DFT results

formula	method	ΔE_g (DFT, original → PbFCl-type structure) [eV]	ΔV/V_0 (original phase → PbFCl-type) [%]
half-Heusler NbCoSn	the relaxation of a second structure type (r2SCAN)	-1.17	1.7